Calculated properties

When the reaction Ru(EtCp)2 → C14H17Ru* + H* (by C-H scission; Ru(EtCp)2 = bis(ethylcyclopentadienyl)ruthenium) at a full inhibitor layer of pivalic acid (bound by tBuCOOH → C5H9O2* + ½ H2; 3.4 per nm²) on clean (111) facet of Cu (surface cell area 1.48 nm²) is calculated with optB88-vdW//r2SCAN+rVV10 (remark: not checked against measurements; an unconfirmed saddle; the inhibitors move aside, over an unknown barrier), the TS energy relative to separated reactants is 1.70 eV, the activation energy from the adsorbed state is 2.42 eV and the inhibitor-induced shift in transition-state energy (inhibited minus uninhibited surface, each at its best site) is 1.52 eV.
We ran r2SCAN+rVV10 on the reaction Hf(MeCp)2Me(OMe) → C14H19HfO* + H* (by C-H scission; Hf(MeCp)2Me(OMe) = methoxo(methyl)bis(methylcyclopentadienyl)hafnium) at a full inhibitor layer of butanethiol (bound by BuSH → C4H9* + S* + ½ H2; 2.7 per nm²) on bare W(110) (1.48 nm² cell) (remark: not checked against measurements) and found that its TS energy relative to separated reactants is 0.54 eV, its activation energy from the adsorbed state is 1.45 eV, its inhibitor-induced shift in transition-state energy (inhibited minus uninhibited surface, each at its best site) is 3.47 eV and its E(adsorbed products) − E(separated reactants) is -0.34 eV.
When the etch step (*Si)2(*SiCl)Si• + COF2(g) → (*Si)2(*SiCl)SiF + COF(g) (the dangling bond taking F from COF2) on Si(100)-(2×1), with one Cl on each dimer atom (1.18 nm² cell) is calculated with rev-vdW-DF2//r2SCAN+rVV10 (remark: r2SCAN+rVV10 missed its lab check on barriers; semilocal DFT tends to lower or remove radicals' barriers), the barrier height relative to the separated reactants is 0.71 eV and the energy barrier for the back reaction from the adsorbed product complex is 1.26 eV.
We ran rev-vdW-DF2//r2SCAN+rVV10 on the reaction Ru(tmm)(CO)3 → Ru(tmm)(CO)2* + CO (Ru(tmm)(CO)3 = tricarbonyl(trimethylenemethane)ruthenium) at a full inhibitor layer of bis(dimethylamino)dimethylsilane (bound by SiMe2(NMe2)2 + H* → SiC4H12N* + C2H7N; 0.7 per nm²) on methylated amorphous SiO2 with 2.8 Si-CH3/nm² and 1.4 OH/nm² (model of SiOCH) (surface cell area 1.45 nm²) (remark: not checked against measurements; from a constrained structure, not a true saddle; one patch of a glass that a learned potential made; the constraint may raise the top; the slab may have a lower form) and found that its TS energy relative to separated reactants is 2.27 eV, its activation energy from the adsorbed state is 2.81 eV and its inhibitor-induced shift in transition-state energy (inhibited minus uninhibited surface, each at its best site) is 1.07 eV.